SnGe2SiO8 (Immm, no. 71)
functional: r2SCAN
cell volume per atom: 9.6 Å³/atom

Cd6S3SeTe2 (P3m1, no. 156), under uniaxial strain of -1.5% in the [11-20] direction
functional: PBEsol
strain energy: 0.789 meV atom⁻¹
uniaxial stress (+ tensile, − compressive): -0.582 GPa

Al4SiO8 (C2/m, no. 12), 1.5 GPa
functional: PBEsol
average electron effective mass: 0.40 m₀

K2TlScBr6 (Fm-3m, no. 225), 8 GPa
functional: HSE06
calculated bandgap: 2.63 eV